Computed values

Cu3Al2W2O12(111) (space group No. 201) by r²SCAN+U -> E_surf 1.57 J/m^2
Ca3Sn2Se2S3 (space group I4/mmm), (001) surface by r²SCAN+rVV10 -> E_surf 0.44 J/m^2
umangite (Cu3Se2), (201) surface by DFT-r2SCAN -> E_surf 0.46 J/m^2
Ti4CuAu3 (space group Pmm2), (010) surface by DFT-r2SCAN -> E_surf 1.63 J/m^2
cubic perovskite KTaO3(210) by DFT-r2SCAN -> E_surf 1.19 J/m^2
Ru3Si(110) (space group No. 123) by DFT-r2SCAN -> E_surf 2.49 J/m^2
Ca3Sc8ThO16(10-1) (space group No. 6) by DFT-r2SCAN -> E_surf 1.31 J/m^2
NaBiTe2(130) (space group No. 15) by r²SCAN+rVV10 -> E_surf 0.36 J/m^2
TiNb3S6 (space group Pmma), (201) surface by r²SCAN+rVV10 -> E_surf 1.32 J/m^2
SrThO3(11-20) (space group No. 161) by DFT-r2SCAN -> E_surf 1.03 J/m^2
Ni5B3(213) (space group No. 140), spin polarization neglected by DFT-r2SCAN -> E_surf 2.24 J/m^2
Li2WO4 (space group R-3), (01-12) surface by DFT-r2SCAN -> E_surf 0.50 J/m^2
Cd3Ga3SbSi2O14(21-31) (space group No. 150) by DFT-PBEsol -> E_surf 1.05 J/m^2
Pt27Cu5(110) (space group No. 139) by DFT-r2SCAN -> E_surf 2.05 J/m^2
MnPd2(010) (space group No. 62) by DFT-r2SCAN -> E_surf 1.69 J/m^2
OsIr2(310) (space group No. 63) by r²SCAN+rVV10 -> E_surf 3.39 J/m^2
spinel CdAl2O4(311) (space group No. 227) by DFT-r2SCAN (remark: may be polar) -> E_surf 1.47 J/m^2
Sr4Nb5O15(311) (space group No. 12) by DFT-r2SCAN -> E_surf 1.33 J/m^2
SrCa2Ni3Ir3(102) (space group No. 3), spin polarization neglected by DFT-r2SCAN -> E_surf 1.45 J/m^2
YZrAsS(110) (space group No. 129) by DFT-r2SCAN -> E_surf 0.64 J/m^2
Mg10Ni3O16 (space group C2/m), (20-1) surface, no spin by r²SCAN+U (remark: may be polar) -> E_surf 1.56 J/m^2
CuHg2InS4(210) (space group No. 31) by DFT-r2SCAN -> E_surf 0.33 J/m^2
W2B(001) (space group No. 140) by DFT-r2SCAN -> E_surf 3.18 J/m^2
La2HfRuO6(112) (space group No. 14) by DFT-r2SCAN -> E_surf 1.46 J/m^2